Simulation summary

| compound | case | functional | remark | mean P–N distance (defect P to 3 N neighbours) [angstrom] |
|---|---|---|---|---|
| β-silicon nitride | P replacing Si (P$_{Si}$), charge -1, Cs symmetry | PBEsol at r2SCAN's lattice | further local modes may be missing | 1.760 |